Compound	Space group	Method	Remark	Result
trigonal intermetallic Pd9AgAu2	P-3m1, trigonal	PET-OMat-S (machine-learned potential)	-	shear modulus (Hill average) 42.01 GPa; Young's modulus (Hill average) 115.7 GPa; highest zone-centre vibration of the computed cell 200.0 cm⁻¹; energy of mixing from Pd3Ag and Pd3Au in the Pm-3m structure -1.709 meV/atom; Poisson's ratio (Hill average) 0.377; longitudinal speed of sound in a polycrystal 4.095 km/s
monoclinic Sn2HgO2Cl2	C2/m, monoclinic	LDA	doubtful: it relaxed to a cell whose proportions differ from the given one's by over 8%	shear modulus (Hill average) 15.49 GPa; Young's modulus (Hill average) 41.15 GPa; highest zone-centre vibration of the computed cell 485.8 cm⁻¹; Poisson's ratio (Hill average) 0.329; longitudinal speed of sound in a polycrystal 3.043 km/s; transverse speed of sound in a polycrystal 1.537 km/s
monoclinic zirconium niobium titanium silicide (ZrNbTi2Si4)	Pm, monoclinic	PET-OMAD-S (machine-learned potential)	-	shear modulus (Hill average) 95.16 GPa; Young's modulus (Hill average) 235.4 GPa; Poisson's ratio (Hill average) 0.237; longitudinal speed of sound in a polycrystal 7.226 km/s; transverse speed of sound in a polycrystal 4.242 km/s; elastic Debye temperature 562.8 K
tetragonal K2Na2SeTe	P4mm, tetragonal	LDA	-	shear modulus (Hill average) 12.43 GPa; Young's modulus (Hill average) 31.71 GPa; elastic constant C11 43.30 GPa; elastic constant C12 8.70 GPa; elastic constant C13 17.43 GPa
rhombohedral BaAsH	R3m, rhombohedral	PET-MAD-S 1.6 (machine-learned potential)	-	shear modulus (Hill average) 19.50 GPa; Young's modulus (Hill average) 49.00 GPa; elastic constant C11 60.53 GPa; elastic constant C12 21.57 GPa; elastic constant C13 23.00 GPa; elastic constant C33 46.97 GPa
rhombohedral B7P2Bi3Sb2	R3m, rhombohedral	PET-MAD-S 1.6 (machine-learned potential)	-	shear modulus (Hill average) 81.05 GPa; Young's modulus (Hill average) 192.0 GPa; elastic constant C11 213.0 GPa; elastic constant C12 48.56 GPa; elastic constant C13 33.29 GPa; elastic constant C33 257.4 GPa
tetragonal ordered CaS0.25Se0.75	P4/mmm, tetragonal	PET-OMAD-S (machine-learned potential)	-	shear modulus (Hill average) 34.27 GPa; Young's modulus (Hill average) 84.19 GPa; elastic constant C11 95.05 GPa; elastic constant C12 41.40 GPa; elastic constant C13 18.51 GPa; elastic constant C33 118.1 GPa
ZnHfO3	R3c	MACE-MPA-0 (machine-learned potential)	doubtful	shear modulus (Hill average) 86.80 GPa; Young's modulus (Hill average) 225.4 GPa; Poisson's ratio (Hill average) 0.299; longitudinal speed of sound in a polycrystal 6.134 km/s; transverse speed of sound in a polycrystal 3.287 km/s; elastic Debye temperature 476.5 K
trigonal radium lead tungsten oxide (RaPbWO6)	P312, trigonal	PET-MAD-S 1.6 (machine-learned potential)	-	shear modulus (Hill average) 32.63 GPa; Young's modulus (Hill average) 85.77 GPa; elastic constant C11 170.0 GPa; elastic constant C12 97.17 GPa; elastic constant C13 45.85 GPa; elastic constant C33 72.06 GPa
Nb4TaMo	P-3m1	MACE-MPA-0 (machine-learned potential)	-	shear modulus (Hill average) 25.76 GPa; Young's modulus (Hill average) 74.05 GPa; elastic constant C11 237.1 GPa; elastic constant C12 168.6 GPa; elastic constant C13 185.7 GPa; elastic constant C33 221.7 GPa
monoclinic lanthanum lutetium yttrium oxide (LaLuY2O6)	Pm, monoclinic	PBEsol	-	shear modulus (Hill average) 43.12 GPa; Young's modulus (Hill average) 117.4 GPa; highest zone-centre vibration of the computed cell 575.7 cm⁻¹; energy of mixing from LaYO3 and LuYO3 in the P2/m structure 2.791 meV/atom; Poisson's ratio (Hill average) 0.361; longitudinal speed of sound in a polycrystal 5.287 km/s
monoclinic CdSbBr	P2_1/m, monoclinic	optB88-vdW	-	shear modulus (Hill average) 10.89 GPa; Young's modulus (Hill average) 27.86 GPa; Poisson's ratio (Hill average) 0.279
trigonal intermetallic Sc2HfRu2	P-3m1, trigonal	MACE-MPA-0 (machine-learned potential)	-	shear modulus (Hill average) 39.57 GPa; Young's modulus (Hill average) 105.7 GPa; elastic constant C11 165.5 GPa; elastic constant C12 84.76 GPa; elastic constant C13 89.91 GPa; elastic constant C33 116.4 GPa
W3Mo5	Im-3m	PET-OMAD-S (machine-learned potential)	-	shear modulus (Hill average) 103.7 GPa; Young's modulus (Hill average) 276.3 GPa; elastic constant C11 436.1 GPa; elastic constant C12 192.7 GPa; elastic constant C44 93.20 GPa; Poisson's ratio (Hill average) 0.332
trigonal B3P2Sb	P3m1, trigonal	PBEsol	-	shear modulus (Hill average) 112.7 GPa; Young's modulus (Hill average) 266.3 GPa; elastic constant C11 291.4 GPa; elastic constant C12 69.37 GPa; elastic constant C13 46.60 GPa; elastic constant C33 347.0 GPa
monoclinic gallium aluminum sulfide (Ga2Al3S8)	C2/m, monoclinic	MACE-MPA-0 (machine-learned potential)	-	shear modulus (Hill average) 31.60 GPa; Young's modulus (Hill average) 83.04 GPa; Poisson's ratio (Hill average) 0.314; longitudinal speed of sound in a polycrystal 6.072 km/s; transverse speed of sound in a polycrystal 3.162 km/s; elastic Debye temperature 392.9 K
orthorhombic zirconium germanide (ZrGe)	Cmcm, orthorhombic	PET-OMAD-S (machine-learned potential)	-	shear modulus (Hill average) 70.36 GPa; Young's modulus (Hill average) 177.2 GPa; Poisson's ratio (Hill average) 0.259; longitudinal speed of sound in a polycrystal 5.401 km/s; transverse speed of sound in a polycrystal 3.079 km/s; elastic Debye temperature 386.4 K
orthorhombic BaSBr	Immm, orthorhombic	PET-OMAD-S+D3(BJ) (machine-learned potential)	-	shear modulus (Hill average) 6.57 GPa; Young's modulus (Hill average) 18.29 GPa; Poisson's ratio (Hill average) 0.392; longitudinal speed of sound in a polycrystal 2.947 km/s; transverse speed of sound in a polycrystal 1.243 km/s; elastic Debye temperature 131.2 K
ZnSiO3	R-3c	MACE-MPA-0 (machine-learned potential)	-	shear modulus (Hill average) 36.66 GPa; Young's modulus (Hill average) 98.64 GPa; elastic constant C11 212.5 GPa; elastic constant C12 114.8 GPa; elastic constant C13 55.47 GPa; elastic constant C33 132.8 GPa
cubic intermetallic V6PtIn	Pm-3, cubic	MACE-MPA-0 (machine-learned potential)	-	shear modulus (Hill average) 60.03 GPa; Young's modulus (Hill average) 160.1 GPa; elastic constant C11 251.0 GPa; elastic constant C12 114.8 GPa; elastic constant C44 55.17 GPa; Poisson's ratio (Hill average) 0.333
AgGa2Al5	Fmmm	PET-MAD-S 1.6 (machine-learned potential)	-	shear modulus (Hill average) 26.49 GPa; Young's modulus (Hill average) 71.97 GPa; Poisson's ratio (Hill average) 0.358; longitudinal speed of sound in a polycrystal 4.939 km/s; transverse speed of sound in a polycrystal 2.321 km/s; elastic Debye temperature 307.8 K
cubic intermetallic TiFe2Pb	Fm-3m, cubic	PET-OMat-S (machine-learned potential)	-	shear modulus (Hill average) 76.91 GPa; Young's modulus (Hill average) 197.5 GPa; elastic constant C11 240.4 GPa; elastic constant C12 108.4 GPa; elastic constant C44 85.17 GPa; Poisson's ratio (Hill average) 0.284
rhombohedral ordered InP0.4As0.6	R3m, rhombohedral	PBEsol	-	shear modulus (Hill average) 28.42 GPa; Young's modulus (Hill average) 73.55 GPa; elastic constant C11 103.5 GPa; elastic constant C12 40.88 GPa; elastic constant C13 34.15 GPa; elastic constant C33 110.8 GPa
Sr3STe2	P-3m1	PBEsol	-	shear modulus (Hill average) 24.96 GPa; Young's modulus (Hill average) 62.08 GPa; elastic constant C11 70.55 GPa; elastic constant C12 21.78 GPa; elastic constant C13 28.56 GPa
Ti2NiB2	Cmmm	SevenNet-0 (machine-learned potential)	-	shear modulus (Hill average) 93.27 GPa; Young's modulus (Hill average) 247.9 GPa; Poisson's ratio (Hill average) 0.329; longitudinal speed of sound in a polycrystal 8.127 km/s; transverse speed of sound in a polycrystal 4.105 km/s; elastic Debye temperature 624.5 K
NaCd2GaSe4	Pmn21	MACE-MPA-0+D3(BJ) (machine-learned potential)	-	shear modulus (Hill average) 9.95 GPa; Young's modulus (Hill average) 27.53 GPa; highest zone-centre vibration of the computed cell 251.3 cm⁻¹; Poisson's ratio (Hill average) 0.384; longitudinal speed of sound in a polycrystal 3.346 km/s; transverse speed of sound in a polycrystal 1.451 km/s
rhombohedral lithium iron tin oxide (LiFeSn2O6)	R3, rhombohedral	rigid-ion Morse (force field)	not the ground state	shear modulus (Hill average) 77.90 GPa; Young's modulus (Hill average) 200.2 GPa; elastic constant C11 292.6 GPa; elastic constant C12 111.9 GPa; elastic constant C13 88.82 GPa; elastic constant C33 243.1 GPa
rhombohedral Cd3HgS2Te2	R3m, rhombohedral	Stillinger-Weber (force field)	-	shear modulus (Hill average) 23.58 GPa; Young's modulus (Hill average) 60.86 GPa; elastic constant C11 77.03 GPa; elastic constant C12 30.61 GPa; elastic constant C13 32.32 GPa; elastic constant C33 92.92 GPa
monoclinic magnesium lead tin sulfide (MgPb2SnS4)	P2/m, monoclinic	PBEsol	-	shear modulus (Hill average) 31.83 GPa; Young's modulus (Hill average) 81.71 GPa; highest zone-centre vibration of the computed cell 242.3 cm⁻¹; Poisson's ratio (Hill average) 0.284; longitudinal speed of sound in a polycrystal 4.140 km/s; transverse speed of sound in a polycrystal 2.275 km/s
hexagonal intermetallic YIrAl	P-62m, hexagonal	PET-OMAD-S (machine-learned potential)	-	shear modulus (Hill average) 33.45 GPa; Young's modulus (Hill average) 91.99 GPa; elastic constant C11 156.5 GPa; elastic constant C12 92.50 GPa; elastic constant C13 115.0 GPa; elastic constant C33 151.3 GPa
tetragonal intermetallic ScPd4AlGa2	P4/mmm, tetragonal	MACE-MPA-0 (machine-learned potential)	doubtful: it relaxed to a cell whose proportions differ from the given one's by over 8%	shear modulus (Hill average) 32.69 GPa; Young's modulus (Hill average) 90.43 GPa; elastic constant C11 185.5 GPa; elastic constant C12 82.62 GPa; elastic constant C13 121.1 GPa; elastic constant C33 140.8 GPa
trigonal In2Al2AsSb3	P3m1, trigonal	PET-MAD-S 1.6+D3(BJ) (machine-learned potential)	-	shear modulus (Hill average) 24.06 GPa; Young's modulus (Hill average) 62.47 GPa; elastic constant C11 86.59 GPa; elastic constant C12 38.20 GPa; elastic constant C13 27.29 GPa; elastic constant C33 105.5 GPa